When Na2PbHf2Te6 [C2/m] is calculated with r²SCAN+rVV10, the V_zz(Hf) is -3.67 ×10²¹ V/m², the asymmetry parameter η of the Hf EFG tensor is 0.30, the absolute value of eQV_zz/h at the hafnium nucleus is 299 MHz and the highest-frequency Hf NQR line is 63.5 MHz.
When tetragonal Rb2RaU2O7 [I4/mmm] is calculated with hybrid DFT (HSE06), the largest magnitude of the magnetisation integrated over one U-centred atomic sphere is 0.83 μB.
When HfTa2Nb2 [R-3m] is calculated with DFT (r2SCAN), the DOS at E_F is 1.36 per eV per atom.
When tetragonal La4PtAg3 [P4/mmm] is calculated with DFT (r2SCAN), the volume is 27 Å³/atom.
When tetragonal Gd2Au5Al10Si2 [I4/mmm] is calculated with DFT (r2SCAN), the modulus of elasticity in shear is 49.2 GPa, the tensile modulus is 129 GPa, the Poisson's ratio (μ) is 0.31, the density ρ is 7.68 g/cm3, the bulk modulus is 113 GPa and the universal anisotropic index is 0.19.
We ran DFT (r2SCAN) on tetragonal CaY2Au3 [P4/mmm] (remark: metallic, and in good metals electrons carry most of the heat) and found that its electronic part of the thermal conductivity at 300 K derived from the electrical resistivity via the W–F law is 35 W/mK, its bulk-to-shear modulus ratio is 2.61, its longitudinal elastic wave velocity (v_l) is 3.45 km/s, its transverse acoustic velocity is 1.74 km/s, its average sound velocity is 1.95 km/s, its Debye characteristic temperature is 203 K and its theoretical minimum κ_L is 0.47 W/mK.
We ran DFT (r2SCAN) on Sc2AgS [Cmcm] and found that its average partial charge on scandium by Bader partitioning is 1.59 e, its average partial charge on silver by Bader partitioning is -1.53 e and its average partial charge on sulfur by Bader partitioning is -1.64 e.
We ran DFT (r2SCAN) on MnFe4Pt15 [P4/mmm] and found that its size of the spin moment per manganese atom with spin-orbit interaction included is 4.10 μB and its size of the spin moment per iron atom with spin-orbit interaction included is 3.59 μB.
When cubic Ba4MnSn3O12 [Im-3m] is calculated with r²SCAN+U, the fully spin-polarised energy range at the top of the valence band is 0.08 eV and the E_CBM(opposite spin) − E_CBM is 1.11 eV.
We ran r²SCAN+SOC on cubic Ca4As2Te [Fd-3m] and found that its E_g (r2SCAN+SOC) is 1.74 eV.
When tetragonal Fe4Rh5Cu [P4/mmm] is calculated with DFT (r2SCAN), the modulus of elasticity in shear is 98.1 GPa, the tensile modulus is 255 GPa, the Poisson's ratio (μ) is 0.30, the density ρ is 10 g/cm3, the bulk modulus is 214 GPa and the universal anisotropic index is 0.49.
When SrIr2In5 [Immm] is calculated with DFT (r2SCAN), the interband part of Im ε(ω) at a photon energy of 0.5 eV is 51, the interband part of Im ε(ω) at a photon energy of 0.75 eV is 43, the interband part of Im ε(ω) at a photon energy of 1 eV is 31, the interband part of Im ε(ω) at a photon energy of 1.25 eV is 27, the interband part of Im ε(ω) at a photon energy of 1.5 eV is 19 and the interband part of Im ε(ω) at a photon energy of 2 eV is 19.
When cubic La7YAl8O24 [Pm-3m] is calculated with r²SCAN shifted to the HSE06 gap, the direct absorption edge (α = 10 μm⁻¹) is 5.97 eV, the direct contribution to the absorption coefficient at 589 nm is 0.00 per μm and the theoretical maximum power conversion efficiency of a 0.5 μm thick solar cell from direct absorption is 0.0 %.
We ran hybrid DFT (HSE06) on defect chalcopyrite HgAl2Te4 and found that its calculated minimum direct band gap is 1.96 eV, its calculated E_g (with SOC) is 1.67 eV and its calculated direct gap E_g,dir with spin-orbit coupling included is 1.67 eV.
When AgCdPuO5 [C2/c] is calculated with r²SCAN+U, the formation enthalpy is -1.6 eV per atom.
We ran DFT (r2SCAN) on monoclinic Ba4Ag3Te [Pm] and found that its plasma frequency ω_p is 1.75 eV, its RMS Fermi velocity is 2.59 ×10⁵ m/s, its λ × ρ_0 is 44.5 ×10⁻¹⁶ Ω m², its minimum plasma frequency is 1.50 eV, its maximum Drude plasma frequency is 2.04 eV and its product of resistivity and electron mean free path along the most favourable axis is 34.3 ×10⁻¹⁶ Ω m².
When monoclinic NpSe2Br2 [C2/m] is calculated with r²SCAN+rVV10, the energy above the hull (EAH) is 49 meV/atom, the cohesive energy E_c is 3.98 eV per atom, the density ρ is 6.00 g/cm3 and the formation energy with SOC is -1.310 eV per atom.
When rhombohedral Rh3PdIn4 [R-3m] is calculated with DFT (r2SCAN), the ρλ product along the least favorable axis is 12.1 ×10⁻¹⁶ Ω m².
We ran r²SCAN+U on monoclinic Ba2NdWO6 [C2/m] (remark: 4f levels left out) and found that its calculated minimum direct band gap is 1.11 eV and its calculated E_g (with SOC) is 1.00 eV.
When tetragonal Mn2CoGe [P4/mmm] is calculated with DFT (r2SCAN), the distance between the nearest manganese and cobalt atoms is 2.60 angstrom and the distance between the nearest manganese and germanium atoms is 2.60 angstrom.
When tetragonal NiGeTaO6 [P42nm] is calculated with r²SCAN+U, the electron density-of-states effective mass is 3.6 m₀, the effective density of states for electrons at T = 300 K is 1.7e+20 per cm³, the CB1–CB2 separation within the CBM spin channel is 0.20 eV, the absolute energy difference between the majority- and minority-spin conduction band edges is 2.00 eV, the hole effective mass is 2.0 m₀ and the hole DOS mass m_dh is 3.6 m₀.
We ran DFT (r2SCAN) on tetragonal Li2Mn2As2H [I4/mmm] and found that its manganese 3d occupation number per atom is 5.6, its centroid of the occupied Mn 3d PDOS (E_F = 0) is -3.31 eV, its arsenic 4s occupation number per atom is 1.7, its centroid of the occupied As 4s PDOS (E_F = 0) is -11.12 eV, its arsenic 4p occupation number per atom is 4.3 and its centroid of the occupied As 4p PDOS (E_F = 0) is -3.03 eV.
We ran DFT (r2SCAN) on orthorhombic RbYF4 [Cmcm] and found that its mean atoms-in-molecules (AIM) basin volume for Rb is 27.3 Å^3, its mean atoms-in-molecules (AIM) basin volume for Y is 12.4 Å^3 and its mean atoms-in-molecules (AIM) basin volume for F is 18.5 Å^3.
When monoclinic ordered BaPt3Ge0.5Si0.5 [C2/m] is calculated with DFT (r2SCAN), the perceptual lightness L* is 78, the CIELAB red-green coordinate a* is 0.00, the b* coordinate in CIELAB colour space is 0.00 and the CIELAB chroma C* is 0.00.